[r2SCAN+rVV10] α-cristobalite SiO2(101) with 4.9 single silanols per nm², band of the Hf-O stretch of OH bonded to Hf (mixed with the motion of the slab's own bonds; Hf-O stretch of O bonded to Hf and Si; 2 modes per cell) at the reacting site after the step O-Hf(C5H5)2Cl* + H2O → O-Hf(C5H5)2(OH)* + HCl (earlier: HfCp2Cl2 binds at O-H and loses Cl as HCl), 1.6 nm² cell (remark: such values missed their lab check in r2SCAN+rVV10; the product may have lower forms; less sure, as it couples to atoms that were held): intensity-weighted average harmonic wavenumber = 558 cm-1, harmonic wavenumber after deuteration (H → D) = 542 cm-1